The (100) surface of Hf8C2N3 in C2/m (10.5 Å film) was studied in DFT-HSE06, where its work function φ equals 4.82 eV.